Calculated properties

(11-20)-oriented ordered Hf0.5Ti0.5C surface (R-3m, no. 166), 9.6-Å-thick slab / MACE-MPA-0 (machine-learned potential) / surface energy 3.2 J/m2
(11-20)-oriented MoNaSO surface (R3m, no. 160), 4.6-Å-thick slab / DFT-PBEsol (remark: doubtful: the cells may differ in a second way, such as a distortion that only some of them made, so their differences needn't come from the stated change) / surface energy 0.5 J/m2
(11-20)-oriented InGaSbBi surface (R3m, no. 160), 9.1-Å-thick slab / DFT (LDA) / surface energy 0.5 J/m2
(010)-oriented silicon carbide surface (Cm, no. 8), 8.4-Å-thick slab / Tersoff (force field) / surface energy 0.9 J/m2; vs observed: SiC (phase not stated): mean surface energy 2.8 J/m² (ceramic)
(10-10)-oriented WZ aluminum arsenide surface, 10.5-Å-thick slab / DFT-PBE / surface energy 0.6 J/m2
(101)-oriented CoTa2 surface (I4/mcm, no. 140), 7.7-Å-thick slab / DFT-PBE / surface energy 2.8 J/m2
(010)-oriented tantalum(V) oxide surface (Cmmm, no. 65), 19.7-Å-thick slab / PET-OMat-S (machine-learned potential) / surface energy 0.6 J/m2
(010)-oriented Sc2LuN3 surface (Immm, no. 71), 9.2-Å-thick slab / DFT-PBE / surface energy 1.1 J/m2
ZrAlC2 (P4/mmm), (110) surface, 11.4 Å film / DFT-PBE (remark: doubtful: it includes the strain energy of another functional's geometry) / surface energy 1.1 J/m2
lautite (CuAsS) (Pnma), (010) surface, 7.5 Å film / DFT-r2SCAN (remark: doubtful: it includes the strain energy of another functional's geometry) / surface energy 0.5 J/m2
(11-20)-oriented ZnHgMgTe3 surface (P3m1, no. 156), 11.2-Å-thick slab / PBE+D3 (remark: doubtful: it includes the strain energy of another functional's geometry) / surface energy 0.4 J/m2
CdZn4Se5 (I-4m2), (100) surface, 6.0 Å film / DFT (LDA) / surface energy 0.5 J/m2